{"compound": "intermetallic YHg3", "space_group": "P6_3/mmc", "method": "r2SCAN meta-GGA", "width of the hyperbolic region [eV]": 0.00, "absorptive part ε_2 of the interband dielectric function averaged from 800 to 2500 nm": 49}
{"compound": "intermetallic SrCa2Pd6Pt3", "space_group": "R-3m", "method": "r2SCAN meta-GGA", "width of the hyperbolic region [eV]": 0.00, "absorptive part ε_2 of the interband dielectric function averaged from 800 to 2500 nm": 44}
{"compound": "intermetallic Ni2Pt3Ga3", "space_group": "P6_3/mcm", "method": "r2SCAN meta-GGA", "width of the hyperbolic region [eV]": 0.00, "absorptive part ε_2 of the interband dielectric function averaged from 800 to 2500 nm": 25}
{"compound": "Sc4RhPd2Au", "space_group": "R-3m", "method": "r2SCAN meta-GGA", "width of the hyperbolic region [eV]": 0.00, "absorptive part ε_2 of the interband dielectric function averaged from 800 to 2500 nm": 21}
{"compound": "Ru6Ga5Sb", "space_group": "Immm", "method": "r2SCAN meta-GGA", "width of the hyperbolic region [eV]": 0.00, "absorptive part ε_2 of the interband dielectric function averaged from 800 to 2500 nm": 7.2}
{"compound": "CaY2Ni4In2", "space_group": "C2/m", "method": "r2SCAN meta-GGA", "width of the hyperbolic region [eV]": 0.00, "absorptive part ε_2 of the interband dielectric function averaged from 800 to 2500 nm": 37}
{"compound": "intermetallic PtAu2Sn4", "space_group": "C2/m", "method": "r2SCAN meta-GGA", "width of the hyperbolic region [eV]": 0.00, "absorptive part ε_2 of the interband dielectric function averaged from 800 to 2500 nm": 38}
{"compound": "intermetallic Rh6PdPt", "space_group": "C2/m", "method": "r2SCAN meta-GGA", "width of the hyperbolic region [eV]": 0.00, "absorptive part ε_2 of the interband dielectric function averaged from 800 to 2500 nm": 79}
{"compound": "intermetallic Ca3Ag3Ga8", "space_group": "Immm", "method": "r2SCAN meta-GGA", "width of the hyperbolic region [eV]": 0.00, "absorptive part ε_2 of the interband dielectric function averaged from 800 to 2500 nm": 29}
{"compound": "yttrium aluminum germanide (Y2Al3Ge)", "space_group": "Pmm2", "method": "r2SCAN meta-GGA", "width of the hyperbolic region [eV]": 0.00, "absorptive part ε_2 of the interband dielectric function averaged from 800 to 2500 nm": 17}
{"compound": "Sr2MgPd4P3", "space_group": "P-4m2", "method": "r2SCAN meta-GGA", "width of the hyperbolic region [eV]": 0.00, "absorptive part ε_2 of the interband dielectric function averaged from 800 to 2500 nm": 24}
{"compound": "intermetallic Sc4RhCu2Zn", "space_group": "R-3m", "method": "r2SCAN meta-GGA", "width of the hyperbolic region [eV]": 0.00, "absorptive part ε_2 of the interband dielectric function averaged from 800 to 2500 nm": 27}